DFT results

At the r²SCAN+rVV10 level, the ligand transfer F* + HCOOH → HCOO* + HF, which hands HCOO to a top Zn atom (originally bonded to 4 F and 1 O) on fluorinated wurtzite ZnO(10-10), with 11.9 F per nm² (1.34 nm² cell) (remark: the surface is metastable, as it has a lower form) shows a r(O-Zn) at the TS, bond formed of 2.10 Å, a r(H-F) at the TS, bond formed of 1.17 Å, a hydrogen-oxygen distance in the transition-state geometry, for the bond that breaks of 1.17 Å, a F-Zn distance at the transition state, a bond that the reaction breaks, shorter of two of 2.01 Å, a F-Zn distance at the transition state, a bond that the reaction breaks, longer of two of 2.68 Å and a lower bound on the imaginary frequency of the transition state of 142 cm⁻¹.